Sc2PdAg (Fm-3m), neutral Pd vacancy, 32-atom cell by r2SCAN+SOC → DOS within ~0.4 eV of E$_F$ 0.763 states/eV per atom
CaAu2GaAl (P4/nmm), neutral Ga vacancy, 30-atom cell by HSE → DOS within ~0.4 eV of E$_F$ 0.366 states/eV per atom
Hf3Zr2Ge3 (P63/mcm), In substituting for Ge, 1 in 12 by GGA-PBEsol → DOS within ~0.4 eV of E$_F$ 0.512 states/eV per atom
Pt$_3$RuY$_4$ (P4/mmm) by r2SCAN+SOC → DOS within ~0.4 eV of E$_F$ 0.425 states/eV per atom